Calculated properties

## reduced-density amorphous InGaZnO4 (ρ = 5.53 g cm⁻³), O atom (bonded to 3 Ga; 3.29 Å from the defect) at an O vacancy holding one H (charge +1; as H on metal; the missing O was bonded to 1 Ga and 2 Zn; nearest metals Zn at 2.1 Å, Ga at 2.2 Å, Zn at 2.5 Å, Zn at 3.3 Å and Ga at 3.8 Å)
HSE06 on r2SCAN geometries results
remark: such values missed their lab check; a learned potential made the glass; includes a lasting rearrangement of the glass
¹⁷O C_Q: 4.45 MHz